DFT results

SiGe (F-43m) with V on 3.12% of the Si sites (7.3×10²⁰ cm⁻³) (ordered alloy, periodic array of neutral dopants, at the undoped r2SCAN lattice, no spin-orbit coupling) was studied in LAK on r²SCAN geometries (remark: not checked against measurements), where its average energy of the spin-majority V d-derived level within the conduction band, referenced to the valence-band maximum equals 1.48 eV, its majority-spin conduction-band V d level, bottom relative to E_VBM equals 1.20 eV, its E_top − E_VBM of the majority-spin V d resonance in the conduction band equals 1.88 eV, its fractional occupation of the majority-spin V d level in the CB equals 0.0 % and its fraction on V of the V d level in the majority-spin conduction band equals 51 %.